First-principles data

When PdAgF4 (P2_1/c, #14) is calculated with r²SCAN, the formation energy is -1.43 eV/atom.

When AlLi2Ge (F-43m, #216) is calculated with GGA-PBE, the volume is 16.4 Å³/atom.